| formula | space group | method | result |
|---|---|---|---|
| Rb₂MgTlSb₂ | Ibam | r2SCAN+rVV10 | real part of the relative permittivity at 633 nm 12; imaginary relative permittivity (2nk) at 633 nm 4.4 |
| Ag₂CuPTe₄ | I4̄ | r2SCAN+rVV10 | formation enthalpy 0.02 eV atom⁻¹ |
| KMnF₃ | Pnma | r2SCAN+U | K-site Vzz 0.82 ×10²¹ V/m²; K quadrupolar asymmetry parameter ηQ 0.88; abs(CQ) for K 1.19 MHz; K NQR frequency ν_NQR (highest line) 0.668 MHz; Mn-site Vzz -0.137 ×10²¹ V/m²; Mn quadrupolar asymmetry parameter ηQ 0.91 |
| CoNb₃(PO₄)₆ | P1 | r2SCAN+U | second-order elastic constant C44 33.3 GPa; second-order elastic constant C55 29.6 GPa; second-order elastic constant C66 54.0 GPa; second-order elastic constant C14 3.1 GPa; second-order elastic constant C15 7.5 GPa; second-order elastic constant C16 1.5 GPa |
| Bi₄V₂O₁₁ | P1 | r2SCAN shifted to the HSE06 gap + SOC | n (λ = 589 nm, E at 23° to c) 2.18; refractive index at 589 nm in a direction 20° from the b axis 2.20; principal refractive index at 589 nm (35° from a) 2.28 |
| LaYAgAu | Amm2 | r2SCAN meta-GGA | L* 80; redness (a*) 1; yellowness (b*) 15; CIELAB chroma 15 |
| Cd₂Ti₃O₈ | C2/m | HSE06 hybrid DFT | calculated smallest valence-to-conduction band separation at the same k-point 4.25 eV; calculated Eg^SOC 4.12 eV |
| ErAgTe₂ | P4̄2₁m | r2SCAN+rVV10 | barycentre of the filled part of the Te 5p band referenced to the valence band edge Ev -2.70 eV |
| Sr₆PbO₈ | Fm3̄m | r2SCAN meta-GGA | VB1–VB2 splitting 0.00 eV |
| CsZn2CrBr8 | R-3 | r2SCAN+U+rVV10 | conduction-band density-of-states effective mass 8.6 m₀; conduction band effective density of states Nc at 300 K 6.3e+20 cm⁻³; E(next same-spin CB) − E(lowest CB) 0.03 eV; E_CBM(opposite spin) − E_CBM 1.41 eV; mh* 4.8 m₀; density of states effective mass of holes 8.5 m₀ |
| Cu₉Zn₂Ga | P4/mmm | r2SCAN meta-GGA | product of resistivity and electron mean free path along the least favourable axis 8.24 ×10⁻¹⁶ Ω m² |
| BaAu2Ga5 | Immm | r2SCAN meta-GGA | ωp 4.67 eV; √⟨v_F²⟩ 7.46 ×10⁵ m/s; product of electrical resistivity ρ and carrier mean free path λ 17.7 ×10⁻¹⁶ Ω m²; smallest intraband plasma frequency 4.18 eV; maximum plasma frequency 4.96 eV; ρλ product along the best axis 15.7 ×10⁻¹⁶ Ω m² |